Relaxed structures from a DFT study of an O vacancy near the interface of orthorhombic HfO2(100) on amorphous SiO2

They can include metastable forms and reference structures, such as a clean host or a free molecule. Learned potentials proposed many of the starting structures, and made any amorphous part.

A periodic cell (Hf50O173Si37, charge +2), relaxed in r2SCAN:
260
Lattice="11.2608 0 0 0.0512 11.2991 0 0 0 25.829" pbc="T T T"
O 11.097 10.198 0.05
O 6.091 7.362 0.134
O 6.647 0.96 0.226
O 2.415 10.86 0.22
O 9.154 1.964 0.343
O 0.426 6.724 0.394
Hf 2.322 1.855 0.96
Hf 8.981 4.114 0.981
Hf 0.992 4.902 1.172
Hf 7.985 7.334 1.155
Hf 11.155 8.53 1.222
Hf 3.528 9.469 1.243
Hf 4.663 6.208 1.273
Hf 6.816 10.572 1.354
Hf 10.362 0.637 1.472
Hf 5.866 2.618 1.5
O 4.114 1.587 1.84
O 6.569 5.887 1.849
O 1.808 8.509 1.849
O 10.774 3.683 1.931
O 8.712 10.827 1.878
O 2.944 5.626 2.27
O 0.887 1.072 2.476
O 7.598 3.263 2.501
O 1.914 3.353 2.492
O 8.814 5.575 2.545
O 4.197 7.855 2.54
O 9.723 7.926 2.524
O 5.203 10.136 2.47
O 5.067 4.063 2.729
O 7.304 8.701 2.744
O 10.933 10.181 2.668
O 6.343 1.086 2.776
O 0.608 6.166 2.986
O 2.934 10.668 3.002
O 9.728 1.615 3.17
Hf 2.333 7.321 3.537
Hf 4.501 0.528 3.712
Hf 0.164 2.823 3.706
Hf 7.01 5.074 3.669
Hf 9.188 9.655 3.697
Hf 3.322 4.094 3.908
Hf 10.137 6.319 4.014
Hf 5.603 8.59 3.995
Hf 1.171 10.833 4.001
Hf 7.889 1.78 4.082
O 5.747 6.507 4.379
O 3.425 2.038 4.456
O 10.214 4.231 4.538
O 1.173 8.732 4.46
O 7.949 11.02 4.509
O 2.703 5.805 4.936
O 9.439 8.076 5.038
O 0.445 1.274 5.064
O 7.189 3.53 5.057
O 4.984 10.313 5.057
O 1.601 3.556 5.206
O 8.35 5.801 5.183
O 3.854 8.057 5.16
O 10.606 10.332 5.232
O 6.068 1.279 5.32
O 4.618 4.253 5.595
O 6.876 8.771 5.625
O 0.097 6.513 5.711
O 2.447 11.072 5.668
O 9.067 2.005 5.779
Hf 4.497 6.317 6.21
Hf 2.242 1.825 6.291
Hf 9.007 4.071 6.311
Hf 11.271 8.588 6.263
Hf 6.767 10.86 6.309
Hf 10.278 0.618 6.647
Hf 1.269 5.119 6.627
Hf 8.024 7.393 6.605
Hf 3.577 9.635 6.615
Hf 5.756 2.883 6.654
O 6.332 6.181 7.054
O 1.857 8.513 7.084
O 8.595 10.765 7.141
O 4.052 1.737 7.179
O 10.838 3.944 7.16
O 0.805 1.116 7.606
O 3.068 5.654 7.563
O 9.816 7.914 7.616
O 7.546 3.411 7.697
O 5.349 10.181 7.653
O 8.691 5.655 7.8
O 4.22 7.924 7.789
O 10.95 10.164 7.796
O 6.442 1.144 7.928
O 1.927 3.379 7.902
O 0.713 6.223 8.323
O 7.44 8.508 8.294
O 3.019 10.756 8.346
O 9.696 1.72 8.414
O 5.163 3.952 8.375
Hf 2.458 7.378 8.838
Hf 6.874 5.183 8.893
Hf 9.136 9.688 8.871
Hf 4.683 0.621 8.957
Hf 0.146 2.863 8.953
Hf 1.177 10.78 9.149
Hf 10.126 6.385 9.174
Hf 7.85 1.898 9.336
Hf 3.365 3.983 9.348
Hf 5.623 8.655 9.283
O 5.631 6.558 9.642
O 1.17 8.716 9.609
O 10.236 4.316 9.808
O 8.141 11.186 9.884
O 3.449 1.927 9.954
O 0.55 1.208 10.123
O 2.684 5.786 10.191
O 9.524 8.125 10.199
O 10.611 10.33 10.323
O 5.058 10.412 10.254
O 7.228 3.688 10.372
O 8.335 5.938 10.356
O 3.825 8.137 10.467
O 6.099 1.434 10.58
O 1.548 3.51 10.601
O 6.931 8.898 10.914
O 4.598 4.26 11.016
O 11.225 6.526 10.991
O 9.064 2.174 11.124
O 2.203 10.804 11.088
Hf 4.408 6.358 11.403
Hf 0.112 8.623 11.407
Hf 2.124 1.537 11.518
Hf 8.969 4.243 11.474
Hf 6.686 10.906 11.638
Hf 9.968 0.409 11.667
Hf 1.183 5.238 11.843
Hf 8.187 7.529 11.821
Hf 5.867 3.026 12.102
O 6.327 6.315 12.114
O 1.81 8.19 12.24
Hf 3.334 9.465 12.259
O 10.773 3.955 12.52
O 8.435 11.003 12.515
O 0.262 1.471 12.639
O 2.976 5.768 12.781
O 3.468 0.986 12.905
O 8.741 5.785 12.928
O 9.86 8.159 12.852
O 10.995 10.274 12.881
O 5.165 10.328 13.046
O 6.074 1.241 13.096
O 4.579 7.705 13.106
O 1.878 3.267 13.232
O 7.452 3.776 13.185
Si 0.264 2.865 13.444
Si 6.06 7.183 13.533
O 7.247 8.234 13.503
O 4.523 3.412 13.553
Si 4.773 0.481 13.752
O 0.78 5.832 13.755
Si 10.346 9.254 13.981
Si 7.805 5.128 14.112
O 2.719 9.848 14.115
Si 2.269 6.101 14.287
Si 3.147 3.493 14.357
O 6.463 5.97 14.579
O 0.353 8.684 14.784
O 11.05 2.677 14.926
O 2.878 4.869 15.144
O 2.584 7.419 15.128
Si 1.921 8.9 15.139
O 9.244 9.652 15.087
O 4.727 0.641 15.374
O 2.84 2.328 15.435
O 8.742 4.969 15.407
O 0.491 0.323 16.081
Si 4.083 1.813 16.333
Si 11.107 1.781 16.28
O 9.527 7.372 16.344
O 5.072 3.11 16.467
Si 9.446 5.785 16.637
Si 9.263 8.965 16.572
O 9.562 1.559 16.701
O 1.882 9.482 16.661
O 10.842 5.047 17.013
Si 0.676 10.421 17.188
O 7.509 3.074 17.299
O 7.84 9.225 17.338
O 0.623 2.673 17.384
O 10.514 9.635 17.383
Si 6.033 3.573 17.687
O 3.623 1.439 17.847
Si 8.718 2.22 17.909
O 6.07 5.16 18.037
O 8.625 5.586 17.988
Si 11.106 3.888 18.134
O 1.073 11.106 18.599
O 9.745 3.192 18.719
O 8.065 1.047 18.797
Si 7.135 8.966 18.794
Si 7.32 5.833 18.859
O 5.527 2.779 19.005
O 7.28 7.405 19.116
O 5.536 9.225 19.078
Si 4.209 1.896 19.308
O 0.728 4.45 19.343
O 1.277 7.012 19.834
O 7.915 9.909 19.857
Si 8.513 0.076 20.002
O 10.149 11.285 20.023
O 4.596 0.558 20.098
Si 0.44 10.961 20.076
O 7.507 5.075 20.267
O 3.32 2.718 20.416
Si 1.327 5.491 20.389
O 3.209 8.761 20.412
Si 4.819 8.905 20.512
O 0.661 9.454 20.566
O 2.873 5.212 20.76
Si 1.709 8.267 20.77
O 1.055 0.685 21.133
O 5.467 7.556 21.146
O 5.215 4.324 21.307
O 8.058 0.767 21.375
Si 3.669 3.977 21.405
Si 6.749 4.647 21.612
Si 4.688 0.255 21.684
O 5.169 10.008 21.663
O 0.56 5.396 21.824
O 7.444 3.3 22.165
O 1.497 7.802 22.323
O 5.728 1.255 22.424
Si 7.279 1.714 22.381
O 3.296 0.421 22.462
Si 1.729 0.742 22.582
O 6.764 5.878 22.687
Si 5.75 7.143 22.673
O 3.355 3.801 23.01
Si 0.836 6.478 22.998
O 1.487 2.167 23.311
O 4.312 6.803 23.324
O 6.347 8.391 23.55
O 1.144 10.926 23.614
O 10.675 6.651 23.741
O 7.98 1.452 23.827
O 1.947 6.034 24.117
Si 2.604 2.977 24.192
Si 3.432 6.448 24.611
O 3.489 1.96 25.088
Si 6.192 8.731 25.099
Si 1.026 11.073 25.198
Si 7.762 1.894 25.32
Si 10.232 6.333 25.27
O 4.123 5.234 25.472
O 1.885 3.636 25.603
O 10.632 4.715 25.619
O 8.589 5.788 25.694
O 5.161 9.822 25.739
O 0.533 1.24 25.777
O 7.134 3.354 25.753
O 3.479 7.618 25.784
O 9.653 7.841 25.805
O 7.574 9.261 25.82

A periodic cell (Hf50O173Si37), relaxed in r2SCAN:
260
Lattice="11.2608 0 0 0.0512 11.2991 0 0 0 25.829" pbc="T T T"
O 9.666 7.959 0.012
O 11.164 10.211 0.034
O 6.676 1.067 0.121
O 2.982 5.866 0.119
O 4.988 7.555 0.234
O 9.239 1.939 0.308
O 0.381 6.757 0.325
O 7.259 8.844 0.268
O 2.462 10.896 0.376
Hf 2.413 1.838 0.955
Hf 9.065 4.122 0.957
Hf 1.097 4.942 0.967
Hf 3.563 9.251 1.074
Hf 11.259 8.57 1.196
Hf 6.803 10.693 1.244
Hf 5.872 2.842 1.33
Hf 4.665 5.74 1.31
Hf 10.419 0.621 1.429
Hf 8.204 7.383 1.405
O 8.754 10.714 1.742
O 4.24 1.643 1.78
O 10.857 3.693 1.841
O 6.573 6.183 1.881
O 1.855 8.415 1.89
O 0.939 1.101 2.444
O 7.647 3.335 2.413
O 2.004 3.401 2.442
O 5.324 10.071 2.397
O 3.207 5.588 2.648
O 8.873 5.586 2.575
O 9.896 7.906 2.558
O 6.47 1.019 2.726
O 4.14 7.941 2.686
O 10.997 10.2 2.668
O 5.266 4.069 2.971
O 0.721 6.107 2.951
O 7.486 8.629 2.997
O 3.019 10.714 3.023
O 9.76 1.627 3.11
Hf 4.605 0.527 3.596
Hf 0.256 2.845 3.614
Hf 7.043 5.119 3.648
Hf 2.426 7.313 3.618
Hf 9.242 9.669 3.709
Hf 7.912 1.815 4.009
Hf 3.406 4.077 4.013
Hf 10.276 6.287 4.017
Hf 5.637 8.576 3.964
Hf 1.267 10.848 3.972
O 3.495 1.982 4.457
O 10.296 4.224 4.518
O 5.801 6.509 4.478
O 1.248 8.76 4.498
O 8.066 11.058 4.527
O 0.508 1.294 5.015
O 7.262 3.565 5.041
O 9.531 8.086 5.048
O 5.043 10.332 5.019
O 2.738 5.814 5.114
O 1.666 3.546 5.214
O 8.435 5.816 5.201
O 10.671 10.349 5.248
O 6.152 1.305 5.308
O 3.928 8.058 5.259
O 4.657 4.255 5.708
O 0.172 6.516 5.732
O 6.919 8.8 5.696
O 2.452 11.051 5.723
O 9.12 2.026 5.758
Hf 2.3 1.802 6.265
Hf 9.069 4.078 6.281
Hf 4.559 6.333 6.27
Hf 0.075 8.612 6.256
Hf 6.826 10.864 6.272
Hf 10.322 0.638 6.598
Hf 8.089 7.409 6.586
Hf 3.64 9.649 6.606
Hf 5.833 2.877 6.65
Hf 1.359 5.12 6.654
O 6.402 6.206 7.105
O 1.914 8.521 7.128
O 4.113 1.735 7.181
O 10.896 3.956 7.16
O 8.641 10.789 7.162
O 0.833 1.138 7.581
O 9.869 7.935 7.63
O 5.4 10.206 7.647
O 7.611 3.429 7.7
O 3.151 5.642 7.681
O 8.753 5.666 7.818
O 4.269 7.946 7.846
O 11.001 10.178 7.8
O 6.503 1.157 7.946
O 1.988 3.379 7.913
O 0.769 6.234 8.348
O 7.504 8.523 8.338
O 9.741 1.736 8.423
O 5.239 3.94 8.418
O 3.072 10.777 8.372
Hf 4.729 0.642 8.942
Hf 0.188 2.876 8.93
Hf 6.927 5.201 8.893
Hf 2.504 7.404 8.863
Hf 9.194 9.706 8.861
Hf 1.222 10.79 9.131
Hf 10.172 6.405 9.168
Hf 7.902 1.92 9.329
Hf 3.417 4.027 9.334
Hf 5.683 8.673 9.281
O 1.21 8.732 9.642
O 5.676 6.572 9.675
O 10.276 4.33 9.812
O 8.225 11.21 9.937
O 3.514 1.951 9.969
O 0.627 1.223 10.094
O 2.722 5.817 10.241
O 9.565 8.144 10.218
O 5.129 10.432 10.244
O 10.667 10.346 10.334
O 7.274 3.703 10.387
O 8.38 5.956 10.375
O 3.871 8.167 10.515
O 6.154 1.452 10.595
O 1.595 3.532 10.604
O 4.633 4.285 11.042
O 11.262 6.543 11.008
O 6.967 8.914 10.958
O 9.108 2.196 11.142
O 2.249 10.813 11.101
Hf 4.45 6.381 11.425
Hf 0.138 8.641 11.418
Hf 2.171 1.552 11.492
Hf 9.013 4.261 11.471
Hf 6.718 10.925 11.642
Hf 9.962 0.411 11.658
Hf 1.233 5.257 11.834
Hf 8.216 7.537 11.826
Hf 5.897 3.039 12.087
O 6.369 6.327 12.141
O 1.83 8.208 12.277
Hf 3.355 9.479 12.27
O 10.817 3.978 12.498
O 0.291 1.474 12.6
O 8.452 11.027 12.562
O 3.016 5.782 12.81
O 3.482 0.991 12.924
O 9.883 8.159 12.866
O 10.988 10.289 12.908
O 8.772 5.785 12.959
O 6.097 1.256 13.102
O 4.614 7.713 13.146
O 5.187 10.342 13.054
O 1.904 3.266 13.238
O 7.468 3.779 13.199
Si 0.289 2.866 13.399
O 7.289 8.233 13.538
O 4.547 3.404 13.57
Si 6.095 7.193 13.556
Si 4.797 0.499 13.75
O 0.807 5.834 13.762
Si 10.338 9.258 13.995
Si 7.816 5.126 14.119
O 2.74 9.848 14.146
Si 2.29 6.1 14.301
Si 3.167 3.488 14.363
O 6.479 5.971 14.601
O 0.346 8.697 14.809
O 11.011 2.679 14.862
Si 1.921 8.902 15.148
O 9.213 9.607 15.105
O 2.893 4.861 15.16
O 2.577 7.416 15.164
O 4.764 0.66 15.378
O 2.847 2.32 15.447
O 8.716 4.955 15.446
O 0.411 0.284 15.958
Si 11.049 1.749 16.184
Si 4.093 1.81 16.339
O 9.519 7.34 16.394
O 5.034 3.143 16.496
O 9.499 1.539 16.597
Si 9.225 8.93 16.593
Si 9.418 5.755 16.679
O 1.855 9.502 16.672
O 10.814 5.003 17.025
Si 0.621 10.441 17.125
O 0.575 2.61 17.305
O 7.481 3.077 17.258
O 7.8 9.136 17.391
O 10.47 9.643 17.375
Si 6.021 3.583 17.699
Si 8.669 2.17 17.828
O 3.676 1.381 17.853
Si 11.07 3.8 18.096
O 6.081 5.161 18.092
O 8.626 5.563 18.058
O 0.973 11.253 18.484
O 8.006 0.973 18.676
O 9.706 3.1 18.67
Si 7.09 8.899 18.858
O 5.551 2.762 19.009
Si 7.329 5.797 18.95
O 5.477 9.057 19.149
Si 4.256 1.848 19.316
O 0.695 4.308 19.319
O 7.311 7.364 19.261
O 1.291 6.888 19.671
Si 8.445 0.079 19.944
O 7.823 9.918 19.878
Si 0.363 10.918 19.942
O 10.079 11.276 19.974
O 4.732 0.544 20.117
O 0.544 9.339 20.106
O 3.297 2.653 20.369
O 7.471 5.034 20.36
Si 1.186 5.42 20.35
O 3.102 8.722 20.387
Si 1.573 8.212 20.568
Si 4.712 8.778 20.575
O 2.662 5.099 20.895
O 1.016 0.449 21.118
O 5.099 4.333 21.199
O 8.016 0.849 21.273
O 5.222 7.423 21.308
Si 3.582 3.897 21.41
O 0.212 5.492 21.647
Si 4.712 0.176 21.699
Si 6.61 4.602 21.651
O 5.1 9.907 21.679
O 1.139 7.894 22.102
O 7.269 3.252 22.218
O 3.288 0.425 22.359
Si 7.265 1.66 22.408
Si 1.714 0.644 22.544
O 5.765 1.077 22.53
O 6.549 5.759 22.786
Si 0.497 6.579 22.823
Si 5.502 6.999 22.85
O 3.373 3.671 23.009
O 1.41 2.115 23.147
O 4.121 6.633 23.593
O 10.395 6.747 23.668
O 6.192 8.19 23.728
O 1.257 10.862 23.652
O 8.105 1.42 23.774
O 1.647 6.138 23.855
Si 2.519 2.844 24.118
Si 2.883 6.863 24.639
O 3.363 1.767 24.962
O 2.699 8.382 25.164
Si 5.882 8.619 25.24
Si 1.151 11.052 25.238
Si 7.872 1.928 25.262
Si 10.167 6.42 25.254
O 1.841 3.544 25.476
O 10.639 4.776 25.513
O 7.334 3.425 25.616
O 5.187 10.04 25.612
O 0.588 1.221 25.75
O 8.6 5.882 25.793

A periodic cell (Hf50O173Si37, charge +2), relaxed in r2SCAN:
260
Lattice="11.2608 0 0 0.0512 11.2991 0 0 0 25.829" pbc="T T T"
O 11.147 10.229 0.059
O 6.639 1.057 0.223
O 2.443 10.893 0.226
O 9.19 1.962 0.352
O 0.436 6.726 0.39
O 6.199 7.367 0.412
Hf 2.354 1.873 0.967
Hf 8.918 4.186 0.956
Hf 0.93 4.876 1.165
Hf 4.601 6.242 1.185
Hf 8.192 7.519 1.155
Hf 11.26 8.575 1.231
Hf 3.555 9.54 1.3
Hf 6.825 10.683 1.349
Hf 10.385 0.64 1.461
Hf 5.913 2.806 1.533
O 6.071 4.989 1.635
O 4.164 1.673 1.811
O 1.881 8.481 1.845
O 8.749 10.791 1.854
O 10.687 3.765 1.968
O 3.133 5.54 2.408
O 0.9 1.093 2.472
O 7.733 3.232 2.52
O 1.876 3.38 2.491
O 8.51 5.734 2.488
O 4.206 7.897 2.522
O 9.815 7.921 2.503
O 5.254 10.184 2.504
O 6.424 1.097 2.737
O 10.978 10.181 2.67
O 7.359 8.701 2.777
O 0.641 6.144 2.978
O 2.968 10.722 2.997
O 9.758 1.572 3.186
O 5.19 3.555 3.324
Hf 2.376 7.295 3.574
Hf 4.594 0.63 3.696
Hf 0.158 2.817 3.707
Hf 6.875 4.966 3.666
Hf 9.209 9.673 3.699
Hf 3.324 4.031 3.989
Hf 10.106 6.287 4.004
Hf 5.613 8.616 3.979
Hf 1.205 10.852 4.011
Hf 7.914 1.783 4.084
O 5.729 6.489 4.261
O 1.209 8.723 4.449
O 3.298 1.94 4.484
O 10.176 4.232 4.509
O 7.96 11.016 4.513
O 2.681 5.805 5.003
O 9.431 8.065 5.004
O 4.959 10.348 5.05
O 0.433 1.275 5.075
O 7.21 3.536 5.105
O 1.576 3.549 5.229
O 8.341 5.79 5.182
O 3.879 8.049 5.156
O 10.616 10.319 5.228
O 6.061 1.29 5.303
O 6.849 8.763 5.63
O 4.55 4.259 5.733
O 0.061 6.496 5.682
O 2.367 11.02 5.733
O 9.075 2.006 5.791
Hf 11.277 8.577 6.249
Hf 2.22 1.803 6.319
Hf 8.991 4.082 6.318
Hf 4.467 6.316 6.25
Hf 6.75 10.861 6.306
Hf 10.268 0.607 6.649
Hf 1.262 5.122 6.642
Hf 8.018 7.38 6.585
Hf 3.571 9.631 6.612
Hf 5.749 2.881 6.681
O 6.319 6.168 7.037
O 1.856 8.472 7.077
O 8.582 10.754 7.133
O 4.045 1.715 7.183
O 10.83 3.949 7.16
O 0.78 1.111 7.628
O 3.064 5.654 7.614
O 9.808 7.908 7.595
O 7.544 3.409 7.718
O 5.343 10.176 7.654
O 8.674 5.658 7.806
O 4.212 7.922 7.796
O 10.946 10.149 7.792
O 6.435 1.139 7.923
O 1.916 3.378 7.912
O 0.699 6.229 8.323
O 7.433 8.491 8.293
O 9.685 1.711 8.421
O 5.166 3.927 8.415
O 3.011 10.741 8.36
Hf 6.865 5.179 8.904
Hf 2.451 7.382 8.854
Hf 9.124 9.68 8.862
Hf 4.672 0.616 8.962
Hf 0.129 2.861 8.958
Hf 10.112 6.384 9.171
Hf 1.163 10.781 9.154
Hf 7.842 1.895 9.343
Hf 5.621 8.651 9.284
Hf 3.352 3.986 9.36
O 5.614 6.551 9.642
O 1.158 8.718 9.608
O 10.219 4.315 9.807
O 8.125 11.178 9.877
O 3.436 1.922 9.958
O 0.536 1.209 10.136
O 2.666 5.79 10.212
O 9.516 8.121 10.193
O 10.598 10.328 10.321
O 5.054 10.406 10.255
O 7.217 3.689 10.386
O 8.324 5.937 10.362
O 3.819 8.137 10.472
O 6.088 1.431 10.581
O 1.538 3.511 10.61
O 6.925 8.893 10.916
O 4.58 4.26 11.034
O 11.212 6.523 10.993
O 9.055 2.171 11.127
O 2.19 10.803 11.094
Hf 4.395 6.357 11.414
Hf 0.102 8.621 11.405
Hf 2.115 1.536 11.524
Hf 8.959 4.243 11.479
Hf 6.679 10.903 11.637
Hf 9.966 0.409 11.668
Hf 8.179 7.528 11.823
Hf 1.176 5.243 11.85
Hf 5.855 3.024 12.11
O 6.318 6.318 12.117
O 1.801 8.184 12.238
Hf 3.324 9.464 12.26
O 10.766 3.957 12.516
O 8.43 10.998 12.51
O 0.253 1.469 12.647
O 2.971 5.766 12.797
O 3.461 0.983 12.909
O 8.729 5.784 12.934
O 9.854 8.156 12.851
O 10.99 10.27 12.879
O 5.156 10.325 13.044
O 6.068 1.237 13.098
O 4.57 7.706 13.112
O 1.87 3.262 13.242
O 7.44 3.775 13.193
Si 0.253 2.868 13.444
Si 6.051 7.186 13.536
O 7.24 8.234 13.505
O 4.515 3.405 13.566
Si 4.767 0.476 13.753
O 0.771 5.829 13.765
Si 10.34 9.251 13.979
Si 7.791 5.128 14.116
O 2.71 9.841 14.116
Si 2.26 6.094 14.3
Si 3.138 3.485 14.37
O 6.449 5.972 14.582
O 0.344 8.68 14.786
O 11.019 2.688 14.92
O 2.574 7.414 15.141
Si 1.913 8.896 15.142
O 9.235 9.648 15.082
O 2.865 4.86 15.158
O 4.722 0.629 15.376
O 2.837 2.318 15.447
O 8.723 4.972 15.415
O 0.477 0.322 16.038
Si 4.082 1.798 16.34
Si 11.095 1.778 16.262
O 9.515 7.373 16.356
O 5.072 3.094 16.474
Si 9.435 5.784 16.641
Si 9.254 8.969 16.57
O 9.557 1.544 16.701
O 1.871 9.49 16.66
O 10.836 5.045 16.999
Si 0.662 10.438 17.164
O 7.51 3.06 17.306
O 7.832 9.236 17.334
O 0.621 2.669 17.361
O 10.504 9.647 17.375
Si 6.034 3.557 17.692
O 3.634 1.416 17.857
Si 8.722 2.207 17.914
O 6.07 5.145 18.038
O 8.628 5.573 18.001
Si 11.108 3.883 18.116
O 1.047 11.168 18.557
O 9.754 3.183 18.714
O 8.075 1.033 18.805
Si 7.146 8.965 18.796
Si 7.315 5.824 18.859
O 5.53 2.766 19.012
O 7.266 7.398 19.089
O 5.559 9.251 19.112
Si 4.214 1.883 19.318
O 0.742 4.452 19.312
O 1.322 7.019 19.785
O 7.961 9.882 19.855
Si 8.525 0.062 20.009
Si 0.454 10.983 20.044
O 10.111 0.004 20.054
O 4.611 0.557 20.127
O 7.492 5.083 20.278
O 3.311 2.711 20.409
Si 1.331 5.503 20.352
O 3.251 8.752 20.44
O 0.697 9.463 20.469
Si 4.858 8.92 20.551
Si 1.731 8.278 20.726
O 2.864 5.207 20.756
O 1.089 0.679 21.113
O 5.545 7.588 21.18
O 5.208 4.295 21.31
O 8.036 0.734 21.379
Si 3.655 3.97 21.402
Si 6.741 4.621 21.615
Si 4.701 0.267 21.717
O 5.188 10.019 21.713
O 0.517 5.44 21.764
O 7.459 3.28 22.153
O 1.449 7.843 22.276
Si 7.294 1.698 22.394
O 3.304 0.448 22.479
O 5.737 1.263 22.463
Si 1.733 0.757 22.572
O 6.739 5.83 22.714
Si 5.725 7.093 22.696
Si 0.781 6.521 22.938
O 3.321 3.812 23.002
O 4.239 6.742 23.218
O 1.452 2.184 23.284
O 1.159 10.941 23.611
O 10.63 6.683 23.707
O 6.272 8.257 23.705
O 8.021 1.435 23.826
O 1.873 6.085 24.069
Si 2.56 2.991 24.181
Si 3.362 6.496 24.534
O 3.446 1.967 25.061
Si 6.193 8.678 25.232
Si 1.061 11.112 25.194
Si 7.811 1.914 25.313
Si 10.26 6.386 25.254
O 3.988 5.274 25.42
O 1.851 3.65 25.597
O 10.597 4.741 25.599
O 7.249 3.407 25.686
O 8.619 5.934 25.715
O 3.526 7.696 25.665
O 0.555 1.269 25.774
O 9.756 7.964 25.768
O 7.595 9.297 25.821
O 5.197 9.823 25.816
